Computed values

Within WC, ordered Ge0.5Si2.5C(11-20) in P3m1, No. 156 (6.7 Å thick) is found to have an electron affinity of 4.50 eV. MgPbSSe(11-20) in P-6m2, No. 187 (6.0 Å thick) was studied in HSE06, where its calculated band gap equals 1.18 eV.